First-principles data

Crystal; Symmetry; System; Theory; Lowest zone-center optical phonon frequency (negative if imaginary) [cm-1]
In4P3Bi; P-43m; on the lattice of In4As3Bi; AM05; 51.96